We ran HSE06 hybrid DFT on F on O's site next to interstitial H in monoclinic HfO2 (P21/c) (charge -1, spin 1/2, on the O site with 3 Hf at a mean 2.08 Å, about C1 symmetry, nucleus: O with 4 Hf at 2.12 to 2.28 Å, 2.12 Å from the atom with the most spin) (remark: this charge is never the stable one) and found that its p-projected spin magnetization within the atom's PAW sphere is 0.017 electrons.

When a substitutional tin impurity at the silicon site in quartz (O$_2$Si) (P3$_2$21, No. 154) (charge -1, spin 1/2, about C1 symmetry, nucleus: O with 1 Si at 1.59 Å and 1 Sn at 2.07 Å, 2.07 Å from the atom with the most spin) is calculated with HSE06 hybrid DFT (remark: a lower, rearranged state exists), the p-projected spin magnetization within the atom's PAW sphere is 0.153 electrons.

When a vacant aluminum site in θ-Al$_2$O$_3$ (C2/m, No. 12) (charge +1, spin 1, on the Al site with 4 O at a mean 1.77 Å, about C1 symmetry, nucleus: O with 3 Al at 1.76 to 1.84 Å, 7.72 Å from the atom with the most spin) is calculated with HSE06 hybrid DFT (remark: the state is in doubt), the p-projected spin magnetization within the atom's PAW sphere is 0.017 electrons.